Calculated properties

formula; symmetry; case; functional; smallest-magnitude principal value of the ¹³C hyperfine tensor [MHz]; A(¹³C) principal value (second largest in magnitude) [MHz]; ¹³C hyperfine tensor eigenvalue with the largest absolute value [MHz]; core polarisation term of the ¹³C isotropic HFCC [MHz]
C; Fd-3m; substitutional Cd impurity (Cd(C)), charge +1, spin 3/2, about Td symmetry, nucleus: C with 4 C at 1.54 to 1.56 Å, 2.55 Å from the atom with the most spin, mean of 12 alike; HSE; 2.11; 3.18; 3.36; -0.64